Computed values

DFT (LDA) gives alpha-quartz GeO2 (P3121) a formation energy per atom of -1.88 eV per atom. Experimentally, it has a formation enthalpy of -131.7 kcal/mol (quartz type).
DFT (r2SCAN) predicts that Pb2ZnSi2O7 (Fddd) has a net spin moment of 0.00 Bohr magnetons per atom.
r2SCAN+rVV10 gives CsRbBa3RhTa3O13 (Cmcm) a shear modulus G of 65 GPa and a Young's modulus E of 162 GPa.
hybrid DFT (HSE06) gives a neutral Se vacancy defect (v_Se) in Y2AlSiSe4 (P-3m1) a total magnetic moment change ΔM upon vacancy formation of 0.00 Bohr magnetons.
DFT (r2SCAN) predicts that La2NiN (Cmcm) has a volume per atom of 20.5 Å3/atom.
hybrid DFT (HSE06) predicts that Ag2Cd2P3S9 (C2/m) has a calculated lowest direct bandgap of 2.90 eV, a calculated density of 3.50 g/cm3 and a formation energy with respect to competing phases of 9 meV per atom.
DFT (r2SCAN) predicts that InHf9TaO21 (P-1) has a calculated band gap Eg of 1.63 eV.
DFT (r2SCAN) predicts that La3ThNb8Al16 (P4/mmm) has a formation energy per atom of -0.41 eV per atom.
r2SCAN+rVV10 gives Cs6SbTe5O11F7 (P-1) a volume per atom of 21.4 Å3/atom.
hybrid DFT (HSE06) gives K24Mg3InI32 (Fm-3m) a calculated band gap Eg of 1.08 eV.
hybrid DFT (HSE06) gives CuIn(CO3)2 (R-3) a calculated lowest direct bandgap of 2.63 eV, a calculated band gap with SOC of 2.59 eV, a calculated density of 4.61 g/cm3 and a formation energy with respect to competing phases of -3 meV per atom.
DFT (r2SCAN) gives La2PS (R-3m) a net spin moment of 0.00 Bohr magnetons per atom.